[PBEsol] Sc3Mn2PtGe3 (Amm2), NM calculation: DOS near E_F (about ±0.2 eV) = 0.802 states/eV per atom, energy difference ΔE with respect to the ferromagnetically initialised state = 188.5 meV per Mn atom
[rVV10] TaWZr2S8 (P3m1): volume = 21.1 Å^3/atom
[r2SCAN+rVV10] C8H12S4 (P-1), pressure: 1.5 GPa (remark: doubtful: the k-points may have missed a band edge, or a crossing of bands): electron effective mass m* = 2.04 m₀
[PBEsol] Eu2BiSb2 (Immm), at 1 GPa: magnetization M = 2.72 μB per atom
[HSE06] TiMoTaC3 (P3m1), pressure: 12 GPa: DOS near E_F (about ±0.2 eV) = 0.243 states/eV per atom
[RPA@r2SCAN] W2PtAl3 (R-3m): formation energy per atom = -0.29 eV atom⁻¹
[PBEsol] Co2Pt2NiAl5 (Amm2), uniaxial [010] strain of +1.2% (remark: doubtful): largest single-site spin moment (m_max) = 0.263 Bohr magnetons
[PBEsol] TiFe2Cd (P4/mmm) (remark: doubtful): K_u = 1.445 MJ/m³, orbital magnetic moment of the most magnetic element = 0.069 Bohr magnetons, isotropic Poisson ratio (VRH) = 0.307, polycrystalline longitudinal elastic wave velocity v_l = 5.551 km/s, transverse acoustic velocity v_T in polycrystalline form = 2.931 km/s, elastic Debye temperature θ_D = 409.4 K